DFT results

With PET-MAD-S 1.6 (machine-learned potential), we obtain for monoclinic Zn6SSe5 [Cm, no. 8] a Hill-averaged shear modulus GH of 29.28 GPa, a VRH-averaged elastic modulus E of 76.01 GPa, a polycrystalline Poisson's ratio ν (Hill average) of 0.298, a polycrystalline longitudinal sound velocity of 4.469 km s⁻¹, a transverse sound velocity vt of the polycrystalline aggregate of 2.397 km s⁻¹ and an elastic Debye temperature θD of 283.4 K.

With MEAM (force field), we obtain for tetragonal NiCu [P4/nmm, no. 129] (2:2 superlattice) a V/N of 11 Å3/atom.

Calculations on monoclinic Ni2PtCo [P2/m, no. 10] with EAM (force field) yield a K0 of 201 GPa.

With r2SCAN+D3(BJ), we obtain for hexagonal ordered TiMo0.5W0.5Se4 [P-6m2, no. 187] (1:1 superlattice) a D(E) averaged from about 0.4 eV below to about 0.4 eV above EF of 0.276 states/eV per atom.

Calculations on rhombohedral ordered K0.5Li0.5TaO3 [R3, no. 146] with r2SCAN+D3(BJ)-ATM yield a V/N of 12 Å3/atom.

With MEAM (force field), we obtain for tetragonal CoNi2Fe2 [P4/m, no. 83] (1:1 superlattice) a Hill-averaged shear modulus GH of 77.55 GPa, a VRH-averaged elastic modulus E of 205.4 GPa, a polycrystalline Poisson's ratio ν (Hill average) of 0.324, a polycrystalline longitudinal sound velocity of 5.957 km s⁻¹, a transverse sound velocity vt of the polycrystalline aggregate of 3.037 km s⁻¹ and an elastic Debye temperature θD of 450.5 K.

With DFT-LDA, we obtain for monoclinic ordered TaZrSi1.5Ge0.5 [Pm, no. 6] (remark: doubtful: it includes the strain energy of another functional's geometry) a heat of formation of -0.4 eV per atom.

With PBE+D3(BJ), we obtain for a sheet of VS2 (two monolayers stacked with a 180° twist, sulfur above vanadium) a lattice constant a of 3.136 Å, a mean nearest-neighbor separation of 2.343 Å, a separation of the outermost nuclei along the surface normal of 8.841 Å and an interlayer separation d (center to center) of 5.855 Å.